{"formula": "orthorhombic ZrRhSi", "sg": "Pnma, #62", "xc": "DFT (r2SCAN)", "net magnetization [μB per atom]": 0.00}
{"formula": "triclinic Y7Cu16Sc8GaTe32", "sg": "P1, #1", "xc": "HSEsol", "net magnetization [μB per atom]": 0.00}
{"formula": "YScGa2", "sg": "Cmcm", "xc": "DFT (r2SCAN)", "net magnetization [μB per atom]": 0.00}
{"formula": "BP", "sg": "P63mc", "xc": "DFT (r2SCAN)", "net magnetization [μB per atom]": 0.00}